Simulation summary

orthorhombic Cr2FeAl [Pmmm], -2.4% (001) biaxial strain
functional: r²SCAN
lowest zone-center optical phonon frequency (negative if imaginary): 145.4 cm⁻¹

ScIn2AlN4 [R-3m], at 8 GPa
functional: r²SCAN
lowest zone-center optical phonon frequency (negative if imaginary): 103.1 cm⁻¹
average lattice thermal conductivity at 300 K: 10.92 W/m-K
κL perpendicular to c at 300 K: 11.78 W/m-K
c-axis phonon thermal conductivity κph at T = 300 K: 9.211 W/m-K
isotopically pure lattice thermal conductivity κ_pure at 300 K, averaged over x, y and z: 10.93 W/m-K

ε-indium monoselenide, uniaxially strained by -2% along [0001]
functional: r2SCAN+D3(BJ)
lowest zone-center optical phonon frequency (negative if imaginary): 21.07 cm⁻¹

monoclinic strontium metaphosphate [C2/m]
functional: r²SCAN
remark: doubtful: two programs disagree under PBEsol
lowest zone-center optical phonon frequency (negative if imaginary): -225.3 cm⁻¹

Ca3AuSn2 [P4/mmm]
functional: SevenNet-l3i5 (machine-learned potential)
lowest zone-center optical phonon frequency (negative if imaginary): 40.42 cm⁻¹

monoclinic Cd5ZnSeS3Te2 [Cm], -2% (010) biaxial strain
functional: HSE06
lowest zone-center optical phonon frequency (negative if imaginary): 34.44 cm⁻¹

HgBe7S5Se3 [P3m1]
functional: PET-OMat-S+D3(BJ) (machine-learned potential)
lowest zone-center optical phonon frequency (negative if imaginary): 26.09 cm⁻¹

KGaGeS4 [I-4], on the lattice of KGaSnS4
functional: r²SCAN
lowest zone-center optical phonon frequency (negative if imaginary): 74.63 cm⁻¹
ε∞ (isotropic average): 4.359
polarization-averaged long-wavelength refractive index: 2.088
signed birefringence (nε − nω): -0.032

hexagonal PbZnSSe [P63mc], at 2 GPa
functional: r2SCAN+rVV10
lowest zone-center optical phonon frequency (negative if imaginary): 21.35 cm⁻¹

cubic LaYInAl [F-43m]
functional: MACE-MPA-0 (machine-learned potential)
lowest zone-center optical phonon frequency (negative if imaginary): 111.9 cm⁻¹

orthorhombic Zn3HgS3Te [Pmm2]
functional: r²SCAN
lowest zone-center optical phonon frequency (negative if imaginary): 18.78 cm⁻¹

Hg6MgS2Se5 [R3m]
functional: MACE-MPA-0+D3(BJ) (machine-learned potential)
lowest zone-center optical phonon frequency (negative if imaginary): 12.01 cm⁻¹

Ti2ZnN MAX phase, uniaxially strained by +2.4% along [1-100]
functional: AM05
lowest zone-center optical phonon frequency (negative if imaginary): 81.23 cm⁻¹

ilmenite-type magnesium metagermanate [R-3]
functional: r²SCAN
lowest zone-center optical phonon frequency (negative if imaginary): 204.4 cm⁻¹

trigonal In3Al3NP5 [P3m1], uniaxially strained by +1.5% along [1-100]
functional: PBEsol
lowest zone-center optical phonon frequency (negative if imaginary): 36.75 cm⁻¹

trigonal Cd3HgS2Te2 [P3m1], uniaxially strained by -1% along [0001]
functional: MACE-MPA-0 (machine-learned potential)
lowest zone-center optical phonon frequency (negative if imaginary): 22.52 cm⁻¹

Ni5Cu [P4/mmm], on the lattice of Ni5Ag
functional: r²SCAN
lowest zone-center optical phonon frequency (negative if imaginary): 94.29 cm⁻¹

tetragonal InSn [P4/mmm]
functional: MACE-MPA-0 (machine-learned potential)
remark: doubtful: it relaxed to a cell whose proportions differ from the given one's by over 8%
lowest zone-center optical phonon frequency (negative if imaginary): 29.31 cm⁻¹

tetragonal Nb2Co [I4/mcm], +1.5% (110) biaxial strain
functional: PET-OMAD-S (machine-learned potential)
lowest zone-center optical phonon frequency (negative if imaginary): 93.97 cm⁻¹

rhombohedral Sr2PdPt [R3m]
functional: PET-MAD-S 1.6 (machine-learned potential)
lowest zone-center optical phonon frequency (negative if imaginary): 74.71 cm⁻¹

rhombohedral Ba2ScBiO6 [R-3]
functional: r²SCAN
remark: doubtful
lowest zone-center optical phonon frequency (negative if imaginary): 34.36 cm⁻¹
ε∞ (isotropic average): 4.638
polarization-averaged long-wavelength refractive index: 2.154

cubic TaCr2 [Fd-3m], +0.75% (111) biaxial strain
functional: r²SCAN
lowest zone-center optical phonon frequency (negative if imaginary): 151.5 cm⁻¹

InAl2As2P [Pm]
functional: PBEsol
lowest zone-center optical phonon frequency (negative if imaginary): 51.78 cm⁻¹
ε∞ (isotropic average): 10.13
polarization-averaged long-wavelength refractive index: 3.182

CaFe2O4-type strontium indate, uniaxially strained by +2.4% along [001]
functional: PBEsol
lowest zone-center optical phonon frequency (negative if imaginary): 67.32 cm⁻¹
ε∞ (isotropic average): 4.707
polarization-averaged long-wavelength refractive index: 2.169